Relaxed structures from a DFT study of S on As's site next to a vacancy of Ga in InGaAs2 (P-4m2)

They can include metastable forms and reference structures, such as a clean host or a free molecule. Learned potentials proposed many of the starting structures, and made any amorphous part.

A periodic cell (As127Ga63In64S, charge -1, net moment 1 μB), relaxed in DD-r2SCAN (8% exact exchange):
255
Lattice="-16.578 0 11.8196 16.578 0 11.8196 0 16.578 -11.8196" pbc="T T T"
As 0.021 14.534 -10.184
Ga -2.072 14.52 -8.868
Ga 2.093 14.557 -8.745
In 4.029 16.568 -5.997
In 0.001 8.284 -5.899
In -4.141 12.437 -5.913
In 0.006 12.438 -5.904
In 4.136 12.435 -5.902
In 8.284 16.573 -5.909
As 0.01 14.542 -4.357
As -0.002 6.211 -4.299
As -4.143 10.363 -4.315
As -0.002 10.36 -4.311
As 4.142 10.356 -4.309
As -8.296 14.511 -4.305
As -4.137 14.52 -4.333
As 4.14 14.525 -4.336
As 8.286 14.5 -4.316
Ga -6.216 10.365 -2.956
Ga 6.215 10.36 -2.952
Ga -6.209 14.513 -2.963
Ga -2.053 14.519 -2.983
Ga 2.07 14.505 -2.978
Ga 6.2 14.51 -2.969
Ga 10.352 14.499 -2.957
Ga -2.08 6.221 -2.949
Ga 2.056 6.196 -2.909
Ga -2.07 10.36 -2.95
Ga 2.069 10.354 -2.946
Ga -10.371 14.511 -2.936
As -2.071 8.289 -1.584
As 2.07 8.284 -1.576
As -6.212 12.439 -1.598
As -2.066 12.445 -1.608
As 2.069 12.436 -1.6
As 6.212 12.438 -1.599
As 10.341 16.574 -1.602
In -0.06 0.02 0.04
In -0.06 4.124 0.04
In -0.001 8.25 0.023
In -4.148 8.291 0.004
In 4.148 8.287 0.016
In -12.43 12.436 0.016
In -8.285 12.436 0.001
In -4.135 12.438 -0.007
In 0 12.424 -0.003
In 4.14 12.438 -0.003
In 8.281 12.434 -0.001
In 12.43 12.432 0.004
In 12.404 16.57 -0.004
In 4.136 4.141 0.08
S -0.212 2.072 1.521
As -4.207 2.072 1.574
As -8.299 6.214 1.594
As -4.153 6.218 1.597
As 0.021 6.189 1.635
As 4.136 6.241 1.626
As 8.296 6.219 1.597
As -0.001 10.349 1.593
As -12.436 10.35 1.597
As -8.294 10.36 1.596
As -4.143 10.366 1.595
As 4.142 10.372 1.597
As 8.284 10.363 1.596
As 12.435 10.356 1.595
As -12.442 14.482 1.626
As -8.282 14.504 1.597
As -4.135 14.51 1.589
As 0.003 14.505 1.588
As 4.14 14.513 1.591
As 8.279 14.509 1.594
As 12.425 14.504 1.597
As 4.197 2.072 1.66
Ga -2.125 2.072 2.89
Ga 6.253 2.072 2.987
Ga -6.226 6.214 2.955
Ga -2.072 6.203 2.951
Ga 6.219 6.204 2.96
Ga -14.507 10.35 2.962
Ga -10.368 10.361 2.963
Ga -6.219 10.362 2.954
Ga -2.069 10.357 2.959
Ga 2.071 10.372 2.962
Ga 6.21 10.362 2.963
Ga 10.359 10.36 2.954
Ga 14.509 10.366 2.959
Ga -10.359 14.519 2.96
Ga -6.209 14.509 2.951
Ga -2.065 14.507 2.954
Ga 2.07 14.514 2.956
Ga 6.208 14.509 2.958
Ga 10.352 14.508 2.955
Ga 2.093 6.166 3.075
As 2.114 0.18 4.088
As 2.114 3.965 4.088
As -2.026 0.022 4.288
As -6.215 4.143 4.32
As -2.026 4.123 4.288
As 6.214 4.15 4.339
As -10.37 8.282 4.325
As -6.221 8.288 4.318
As -2.069 8.282 4.315
As 2.07 8.315 4.319
As 6.212 8.289 4.318
As 10.362 8.288 4.315
As -14.508 12.408 4.319
As -10.366 12.434 4.318
As -6.216 12.435 4.315
As -2.068 12.435 4.318
As 2.07 12.448 4.32
As 6.208 12.44 4.325
As 10.357 12.435 4.318
As 14.509 12.44 4.315
As -10.364 16.573 4.339
In 0.153 0.014 5.793
In 0.153 4.131 5.792
In 4.029 4.154 5.822
In -8.288 0.002 5.917
In -4.107 0.013 5.878
In -12.437 4.141 5.925
In -8.288 4.142 5.917
In -4.107 4.131 5.878
In 8.284 4.15 5.911
In 12.435 4.147 5.91
In -12.443 8.277 5.927
In -8.294 8.285 5.914
In -4.141 8.286 5.907
In 0.006 8.284 5.916
In 4.136 8.288 5.917
In 8.284 8.291 5.907
In 12.434 8.291 5.909
In -8.294 12.431 5.907
In -4.144 12.431 5.909
In 0.001 12.439 5.92
In 4.135 12.445 5.927
In 8.284 12.438 5.914
In -4.143 16.576 5.91
As 0.023 2.072 7.436
As 4.135 2.072 7.444
As -12.444 2.072 7.527
As -8.297 2.072 7.517
As -4.135 2.072 7.491
As 8.282 2.072 7.499
As 12.425 2.072 7.503
As -12.452 6.204 7.532
As -8.296 6.212 7.514
As -4.137 6.203 7.486
As 0.01 6.181 7.462
As 4.14 6.198 7.483
As 8.286 6.222 7.504
As 12.429 6.219 7.506
As -8.289 10.359 7.505
As -4.143 10.359 7.505
As -0.002 10.363 7.508
As 4.142 10.366 7.511
As 8.289 10.363 7.505
As -4.149 14.504 7.506
As -0.002 14.512 7.521
As 4.126 14.519 7.532
Ga -2.036 2.072 8.818
Ga 2.079 2.072 8.816
Ga 6.182 2.072 8.826
Ga -2.053 6.203 8.837
Ga 2.07 6.218 8.842
Ga -14.512 2.072 8.902
Ga -10.371 2.072 8.889
Ga -6.208 2.072 8.858
Ga 10.346 2.072 8.86
Ga 14.493 2.072 8.866
Ga -10.371 6.212 8.883
Ga -6.209 6.21 8.856
Ga 6.2 6.213 8.85
Ga 10.352 6.224 8.863
Ga -6.216 10.358 8.864
Ga -2.07 10.362 8.87
Ga 2.069 10.368 8.873
Ga 6.215 10.363 8.868
Ga -2.08 14.502 8.871
Ga 2.056 14.526 8.911
As -6.213 0.003 10.224
As -2.062 0.009 10.204
As 2.07 0.004 10.203
As 6.203 0.006 10.209
As -6.213 4.142 10.224
As -2.062 4.136 10.204
As 2.07 4.141 10.203
As 6.203 4.138 10.209
As 10.341 4.148 10.218
As 14.48 4.143 10.226
As -10.362 8.291 10.233
As -6.212 8.283 10.222
As -2.066 8.278 10.212
As 2.069 8.287 10.22
As 6.212 8.284 10.22
As 10.359 8.294 10.228
As -6.219 12.429 10.228
As -2.071 12.434 10.236
As 2.07 12.438 10.244
As 6.216 12.432 10.232
As -10.378 0.004 10.255
As -14.523 4.118 10.296
As -10.378 4.141 10.255
In -8.286 0 11.826
In -4.13 0.003 11.807
In 0.007 -0.001 11.804
In 4.133 0.002 11.805
In 8.266 0.001 11.812
In -8.286 4.144 11.826
In -4.13 4.141 11.807
In 0.007 4.146 11.804
In 4.133 4.143 11.805
In 8.266 4.144 11.811
In 12.404 4.153 11.815
In -8.285 8.287 11.821
In -4.135 8.285 11.813
In 0 8.299 11.817
In 4.14 8.284 11.816
In 8.281 8.288 11.819
In -0.001 12.473 11.842
In -12.442 0.004 11.9
As -8.263 2.072 13.417
As -4.13 2.072 13.409
As 0.003 2.072 13.405
As 4.134 2.072 13.408
As 8.263 2.072 13.411
As -4.135 6.212 13.409
As 0.003 6.217 13.407
As 4.14 6.209 13.411
As -0.001 10.373 13.413
Ga -6.197 2.072 14.778
Ga -2.061 2.072 14.773
Ga 2.069 2.072 14.774
Ga 6.198 2.072 14.777
Ga 10.326 2.072 14.777
Ga -6.209 6.213 14.771
Ga -2.065 6.216 14.773
Ga 2.07 6.209 14.776
Ga 6.208 6.213 14.778
As -6.213 -0.001 16.138
As -2.066 0.001 16.138
As 2.072 0.005 16.142
As 6.212 0.002 16.144
As 10.363 0.002 16.139
As -6.213 4.145 16.138
As -2.066 4.144 16.138
As 2.072 4.139 16.142
As 6.212 4.142 16.144
As -2.068 8.288 16.138
As 2.07 8.274 16.14
In 0.002 0.003 17.741
In 4.141 0.004 17.744
In 0.002 4.142 17.741
As 0 2.072 19.342
As -2.098 0.001 22.046
As 2.055 0.026 22.115

A periodic cell (As127Ga63In64S, charge -2), relaxed in DD-r2SCAN (8% exact exchange):
255
Lattice="-16.578 0 11.8196 16.578 0 11.8196 0 16.578 -11.8196" pbc="T T T"
As 0.021 14.552 -10.207
Ga -2.051 14.511 -8.861
Ga 2.072 14.461 -8.807
S 2.072 16.364 -7.431
In -0.006 12.413 -5.902
In 0.025 16.548 -5.943
In 4.118 16.548 -5.943
As 0.005 6.206 -4.297
As -0.002 10.346 -4.306
As 4.146 10.346 -4.306
As -4.148 10.359 -4.315
As -8.291 14.507 -4.312
As -4.14 14.51 -4.325
As 0.003 14.494 -4.319
As 4.14 14.494 -4.319
As 8.284 14.51 -4.325
Ga -6.221 10.361 -2.954
Ga -6.212 14.509 -2.96
Ga -2.071 14.502 -2.96
Ga 2.072 14.497 -2.954
Ga 6.214 14.502 -2.96
Ga 10.355 14.509 -2.96
Ga -2.071 6.199 -2.937
Ga 2.072 6.179 -2.909
Ga -2.077 10.349 -2.947
Ga 2.072 10.342 -2.941
Ga -10.364 14.52 -2.941
As -2.069 8.283 -1.587
As 2.072 8.278 -1.58
As -6.218 12.436 -1.594
As -2.073 12.431 -1.595
As 2.072 12.426 -1.591
As 6.216 12.431 -1.595
In -4.144 8.28 0.004
In 0 8.258 0.022
In 4.143 8.258 0.022
In 8.288 8.28 0.004
In -8.293 12.441 0.005
In -4.146 12.433 0.002
In -0.002 12.429 0.005
In 4.145 12.429 0.005
In 8.289 12.433 0.002
In 12.436 12.441 0.005
In -12.448 12.471 0.032
In -0.013 0.148 0.086
In -0.007 4.028 0.105
In 4.15 4.028 0.105
As -4.167 2.074 1.594
As -8.295 6.209 1.586
As -4.142 6.211 1.594
As 0.017 6.201 1.604
As 4.126 6.201 1.604
As 8.286 6.211 1.594
As -12.435 10.363 1.593
As -8.291 10.361 1.595
As -4.142 10.36 1.596
As 0.001 10.359 1.594
As 4.142 10.359 1.594
As 8.285 10.36 1.596
As 12.434 10.361 1.595
As -8.3 14.513 1.596
As -4.145 14.512 1.591
As 0 14.511 1.591
As 4.143 14.511 1.591
As 8.288 14.512 1.591
As 12.443 14.514 1.596
As -12.456 14.552 1.612
As 0.177 2.074 1.789
As 3.966 2.074 1.789
Ga -2.006 2.103 2.832
Ga -6.215 6.209 2.946
Ga -2.051 6.201 2.951
Ga 2.072 6.167 3.049
Ga 6.194 6.201 2.951
Ga -10.365 10.356 2.958
Ga -6.216 10.359 2.955
Ga -2.066 10.359 2.961
Ga 2.072 10.374 2.966
Ga 6.209 10.359 2.961
Ga 10.36 10.359 2.955
Ga -10.384 14.511 2.959
Ga -6.225 14.512 2.95
Ga -2.072 14.511 2.957
Ga 2.072 14.519 2.959
Ga 6.216 14.511 2.957
Ga 10.368 14.512 2.95
As 2.072 3.991 4.12
As -2.038 0.026 4.274
As -6.217 4.143 4.315
As -2.056 4.134 4.301
As 6.199 4.134 4.301
As -10.364 8.281 4.318
As -6.216 8.285 4.314
As -2.067 8.288 4.314
As 2.072 8.314 4.314
As 6.21 8.288 4.314
As 10.359 8.285 4.314
As -14.506 12.378 4.335
As -10.362 12.429 4.315
As -6.216 12.436 4.313
As -2.069 12.439 4.318
As 6.212 12.439 4.318
As 10.359 12.436 4.313
As 14.505 12.429 4.315
As 2.072 12.451 4.319
In 0.121 4.194 5.79
In 4.022 4.194 5.79
In -8.276 0.002 5.911
In -4.098 0.003 5.886
In 8.241 0.003 5.886
In -12.434 4.136 5.926
In -8.285 4.143 5.911
In -4.115 4.148 5.883
In 8.258 4.148 5.883
In 12.429 4.143 5.91
In -12.434 8.269 5.921
In -8.287 8.282 5.911
In -4.135 8.29 5.907
In 0.009 8.291 5.914
In 4.134 8.291 5.914
In 8.278 8.29 5.907
In 12.43 8.282 5.911
In 16.577 8.27 5.921
In -12.428 12.413 5.917
In -8.29 12.432 5.908
In -4.144 12.437 5.911
In 0.003 12.446 5.921
In 4.141 12.446 5.921
In 8.287 12.437 5.911
In 12.433 12.432 5.908
As 0.032 2.096 7.42
As 4.112 2.096 7.42
As -12.437 2.072 7.526
As -8.286 2.072 7.507
As -4.133 2.074 7.485
As 8.277 2.074 7.485
As 12.43 2.072 7.507
As -12.44 6.206 7.523
As -8.292 6.213 7.51
As -4.142 6.214 7.497
As -0.002 6.204 7.489
As 4.145 6.204 7.489
As 8.285 6.214 7.497
As 12.435 6.213 7.509
As -8.287 10.359 7.504
As -4.139 10.364 7.507
As 0 10.368 7.509
As 4.143 10.368 7.509
As 8.283 10.364 7.507
As -4.144 14.507 7.508
As 0.005 14.514 7.52
As 4.138 14.514 7.52
Ga -2.035 2.065 8.808
Ga 2.072 2.067 8.817
Ga 6.179 2.065 8.808
Ga -2.061 6.217 8.849
Ga 2.072 6.224 8.842
Ga 6.204 6.217 8.849
Ga -14.506 2.076 8.919
Ga -10.357 2.074 8.886
Ga -6.203 2.071 8.853
Ga 10.346 2.071 8.853
Ga 14.5 2.074 8.886
Ga -10.364 6.199 8.882
Ga -6.21 6.215 8.858
Ga 10.353 6.215 8.858
Ga -10.358 10.349 8.872
Ga -6.213 10.361 8.866
Ga -2.065 10.373 8.876
Ga 2.072 10.376 8.875
Ga 6.209 10.373 8.876
Ga -2.07 14.52 8.878
Ga 2.072 14.546 8.906
As -10.381 -0.001 10.242
As -6.214 0 10.221
As -2.064 0.005 10.205
As 2.072 0.004 10.208
As 6.207 0.005 10.205
As 10.357 0 10.221
As -10.387 4.141 10.25
As -6.212 4.143 10.219
As -2.06 4.131 10.198
As 2.072 4.139 10.199
As 6.203 4.131 10.198
As 10.356 4.143 10.219
As 14.53 4.141 10.25
As -10.365 8.283 10.233
As -6.217 8.288 10.225
As -2.072 8.289 10.222
As 2.072 8.291 10.222
As 6.216 8.289 10.222
As 10.36 8.288 10.225
As -6.216 12.436 10.226
As -2.061 12.444 10.242
As 2.072 12.448 10.237
As 6.204 12.444 10.242
As -14.506 4.134 10.291
In -8.296 0.012 11.813
In -4.136 0.004 11.806
In 0.003 0.001 11.808
In 4.14 0.001 11.808
In 8.279 0.004 11.806
In 12.439 0.012 11.813
In -8.293 4.137 11.812
In -4.131 4.137 11.801
In 0.006 4.142 11.801
In 4.137 4.142 11.801
In 8.274 4.137 11.801
In 12.436 4.137 11.812
In -4.142 8.288 11.818
In 0 8.293 11.816
In 4.143 8.293 11.816
In 8.286 8.288 11.818
In -12.422 0.148 11.906
In 0.013 12.471 11.851
As -8.268 2.074 13.414
As -4.13 2.072 13.409
As 0.005 2.073 13.407
As 4.139 2.073 13.407
As 8.273 2.072 13.409
As -4.14 6.209 13.406
As 0.002 6.212 13.406
As 4.142 6.212 13.406
As 0 10.363 13.413
Ga -10.429 2.103 14.651
Ga -6.209 2.075 14.764
Ga -2.064 2.072 14.773
Ga 2.072 2.072 14.776
Ga 6.208 2.072 14.773
Ga 10.352 2.075 14.764
Ga -6.22 6.209 14.765
Ga -2.07 6.209 14.771
Ga 2.072 6.201 14.773
Ga 6.213 6.209 14.771
Ga 2.072 10.331 14.775
Ga -2.069 10.356 14.778
As -10.397 0.026 16.093
As -6.233 0.003 16.136
As -2.075 0.003 16.141
As 2.072 0.007 16.145
As 6.218 0.003 16.142
As 10.376 0.003 16.136
As -6.218 4.143 16.135
As -2.068 4.142 16.14
As 2.072 4.138 16.143
As 6.212 4.142 16.14
As -2.071 8.281 16.138
As 2.072 8.266 16.141
In -4.159 0.002 17.731
In -0.003 0.009 17.746
In 4.146 0.009 17.746
In -0.001 4.136 17.746
As 0.003 2.072 19.346
As -2.054 -0.001 22.061
As 2.072 0.014 22.105

A periodic cell (As127Ga63In64S, charge -1, net moment 1 μB), relaxed in r2SCAN:
255
Lattice="-16.6121 0 11.8449 16.6121 0 11.8449 0 16.6121 -11.8449" pbc="T T T"
As 0.023 14.566 -10.206
Ga -2.074 14.549 -8.889
Ga 2.102 14.588 -8.768
In 4.041 16.601 -6.013
In 0.003 8.299 -5.911
In -4.149 12.461 -5.927
In 0.007 12.463 -5.918
In 4.146 12.46 -5.915
In 8.298 16.608 -5.925
As 0.01 14.569 -4.363
As 0.001 6.223 -4.306
As -4.151 10.385 -4.324
As -0.001 10.381 -4.32
As 4.152 10.377 -4.317
As -8.315 14.542 -4.313
As -4.145 14.549 -4.342
As 8.303 14.531 -4.325
As 4.149 14.555 -4.346
Ga -2.083 6.232 -2.956
Ga -6.229 10.386 -2.962
Ga -2.073 10.381 -2.957
Ga 2.074 10.374 -2.953
Ga 6.228 10.38 -2.958
Ga -6.223 14.542 -2.97
Ga -2.059 14.548 -2.988
Ga 2.076 14.534 -2.984
Ga 6.214 14.539 -2.976
Ga 10.373 14.529 -2.964
Ga 2.062 6.205 -2.912
Ga -10.395 14.543 -2.94
As -2.074 8.305 -1.589
As 2.075 8.3 -1.581
As -6.224 12.465 -1.602
As -2.069 12.469 -1.611
As 2.075 12.461 -1.604
As 6.225 12.463 -1.604
As 10.363 16.609 -1.607
In -0.053 0.023 0.036
In -0.053 4.131 0.036
In -4.155 8.308 0.003
In 0 8.265 0.022
In 4.156 8.298 0.016
In 0.001 12.448 -0.002
In -12.456 12.467 0.016
In -8.302 12.463 0.001
In -4.144 12.463 -0.006
In 4.15 12.462 -0.003
In 8.299 12.459 -0.002
In 12.457 12.457 0.003
In 12.431 16.604 -0.006
In 4.154 4.109 0.103
S -0.209 2.077 1.528
As -4.215 2.077 1.577
As -8.316 6.227 1.597
As -4.16 6.231 1.601
As 0.023 6.199 1.639
As 4.146 6.244 1.623
As 8.311 6.23 1.602
As -12.461 10.375 1.6
As -8.31 10.381 1.6
As -4.151 10.387 1.6
As 0 10.369 1.597
As 4.151 10.39 1.6
As 8.302 10.384 1.6
As 12.461 10.378 1.6
As -12.466 14.522 1.623
As -8.301 14.535 1.602
As -4.144 14.54 1.594
As 0.003 14.534 1.592
As 4.149 14.542 1.595
As 8.297 14.539 1.597
As 12.452 14.534 1.601
As 4.117 2.077 1.733
Ga -2.128 2.077 2.893
Ga 6.231 2.077 2.965
Ga -6.238 6.228 2.96
Ga -2.074 6.216 2.955
Ga 6.228 6.215 2.967
Ga -14.536 10.372 2.968
Ga -10.389 10.383 2.969
Ga -6.232 10.384 2.96
Ga -2.072 10.379 2.965
Ga 2.077 10.393 2.968
Ga 6.223 10.383 2.969
Ga 10.38 10.381 2.96
Ga 14.54 10.387 2.965
Ga -6.224 14.54 2.957
Ga -2.069 14.536 2.96
Ga 2.075 14.544 2.962
Ga 6.221 14.539 2.964
Ga 10.374 14.538 2.96
Ga -10.384 14.55 2.967
Ga 2.102 6.178 3.077
As 2.114 0.178 4.099
As 2.114 3.975 4.099
As -2.03 0.022 4.294
As -2.03 4.131 4.294
As -6.228 4.152 4.327
As 6.227 4.153 4.341
As -10.391 8.3 4.333
As -6.233 8.305 4.326
As -2.073 8.299 4.322
As 2.076 8.33 4.327
As 6.225 8.306 4.325
As 10.383 8.304 4.322
As -14.536 12.435 4.326
As -10.387 12.46 4.325
As -6.229 12.461 4.322
As -2.072 12.461 4.327
As 2.075 12.474 4.328
As 6.221 12.466 4.333
As 10.379 12.461 4.326
As 14.54 12.466 4.322
In 0.147 0.012 5.811
In 0.147 4.142 5.811
In 4.041 4.164 5.832
In -8.305 0.002 5.929
In -4.115 0.013 5.891
In -12.462 4.148 5.938
In -4.115 4.141 5.891
In -8.305 4.151 5.929
In 8.298 4.157 5.92
In 12.46 4.155 5.922
In -12.468 8.294 5.94
In -8.311 8.301 5.927
In -4.149 8.304 5.918
In 0.007 8.302 5.927
In 4.146 8.306 5.929
In 8.301 8.308 5.919
In 12.46 8.308 5.921
In -8.311 12.457 5.919
In -4.153 12.458 5.921
In 0.003 12.466 5.933
In 4.144 12.472 5.94
In 8.301 12.464 5.927
In -4.152 16.61 5.922
As -12.469 2.077 7.545
As -8.313 2.077 7.532
As -4.144 2.077 7.507
As 0.024 2.077 7.454
As 4.144 2.077 7.458
As 8.299 2.077 7.514
As 12.451 2.077 7.519
As -12.477 6.216 7.549
As -8.315 6.224 7.532
As -4.145 6.216 7.503
As 0.01 6.197 7.482
As 4.149 6.211 7.499
As 8.303 6.234 7.52
As 12.456 6.231 7.523
As -8.306 10.381 7.522
As -4.151 10.381 7.521
As -0.001 10.385 7.525
As 4.152 10.388 7.528
As 8.306 10.385 7.522
As -4.157 14.534 7.523
As 0.001 14.543 7.539
As 4.135 14.549 7.549
Ga -2.043 2.077 8.839
Ga 2.086 2.077 8.835
Ga 6.195 2.077 8.843
Ga -14.542 2.077 8.925
Ga -10.391 2.077 8.91
Ga -6.222 2.077 8.876
Ga 10.367 2.077 8.877
Ga 14.524 2.077 8.884
Ga -10.395 6.222 8.905
Ga -6.223 6.223 8.875
Ga -2.059 6.217 8.857
Ga 2.076 6.231 8.861
Ga 6.214 6.226 8.869
Ga 10.373 6.236 8.881
Ga -6.229 10.379 8.882
Ga -2.073 10.384 8.888
Ga 2.074 10.391 8.892
Ga 6.228 10.385 8.887
Ga -2.083 14.533 8.889
Ga 2.062 14.561 8.933
As -6.226 0.003 10.244
As -2.066 0.009 10.225
As 2.075 0.004 10.224
As 6.217 0.006 10.229
As -2.066 4.145 10.225
As 2.075 4.149 10.224
As 6.217 4.147 10.229
As -6.226 4.151 10.244
As 10.363 4.157 10.238
As 14.513 4.151 10.247
As -6.224 8.3 10.242
As -2.069 8.296 10.233
As 2.075 8.305 10.241
As 6.225 8.302 10.241
As 10.38 8.311 10.248
As -6.232 12.455 10.248
As -10.402 0.006 10.278
As -14.54 4.125 10.322
As -10.402 4.147 10.278
As -10.383 8.307 10.253
As -2.074 12.46 10.256
As 2.075 12.465 10.264
As 6.229 12.458 10.253
In -4.139 0.003 11.833
In 0.008 -0.001 11.83
In 4.143 0.001 11.83
In 8.284 0 11.836
In -4.139 4.15 11.834
In 0.008 4.155 11.83
In 4.143 4.152 11.83
In 8.284 4.153 11.836
In 12.431 4.162 11.839
In -8.302 8.303 11.846
In -4.144 8.302 11.838
In 0.001 8.317 11.842
In 4.15 8.304 11.842
In 8.299 8.306 11.843
In -12.459 0.044 11.948
In -8.305 0.002 11.851
In -8.305 4.151 11.851
In 0 12.5 11.867
As -8.289 2.077 13.448
As -4.142 2.077 13.439
As 0.002 2.077 13.435
As 4.143 2.077 13.437
As 8.28 2.077 13.439
As -4.144 6.226 13.439
As 0.003 6.231 13.437
As 4.149 6.223 13.44
As 0 10.396 13.442
Ga -6.217 2.077 14.808
Ga -2.068 2.077 14.805
Ga 2.073 2.077 14.806
Ga 6.211 2.077 14.808
Ga 10.347 2.077 14.808
Ga -6.224 6.226 14.802
Ga -2.069 6.229 14.805
Ga 2.075 6.222 14.807
Ga 6.221 6.227 14.809
As -10.385 0 16.185
As -6.226 -0.001 16.17
As -2.07 0.001 16.172
As 2.077 0.005 16.175
As 6.225 0.002 16.177
As 10.385 0.001 16.172
As 2.077 4.148 16.175
As -6.226 4.154 16.17
As -2.07 4.152 16.172
As 6.225 4.151 16.177
As -2.072 8.304 16.172
As 2.075 8.292 16.173
In 0.002 0.004 17.779
In 4.15 0.005 17.783
In 0.002 4.15 17.779
As 0.001 2.077 19.384
As -2.099 0.002 22.092
As 2.072 0.028 22.167
